[r2SCANh] ZnW6O12 in R-3: computed bandgap = 2.07 eV
[HSE06] Ca2HfSnO6 in #146: computed bandgap = 5.33 eV